compound	space group	case	method	calculated absorption onset offset E_onset − E_g [eV]	spread in the absorption edge across light polarizations [eV]	linear absorption coefficient at a wavelength of 589 nm [per μm]	theoretical maximum solar cell efficiency for a film 500 nm thick [%]	n at 589 nm	optical anisotropy Δn (589 nm)	expt.
Si	P6122	gap: HSE06, wavelength: 589, thickness: 500	an independent-particle absorption spectrum (r²SCAN, shifted to HSE06's gap)	0.68	0.06	0.00	6.3	3.54	0.031	Si (diamond, Fd-3m): refractive index = 3.4 (300 K)